Calculated properties

Formula & Case & Theory & Remark & Bare-surface work function Φ$_0$ [eV] \\
\hline
clean Cu(100) & ordered monolayer of the phosphonic acid C10H6F17O3P (R-PO(OH)2 → RPO3H* + ½ H2, R = 1H,1H,2H,2H-perfluorodecyl), packing density 2.25 molecules/nm², 1 per supercell & optB88-vdW on rev-vdW-DF2 geometries & not checked against measurements; noisy by about 0.05 eV & 4.85 \\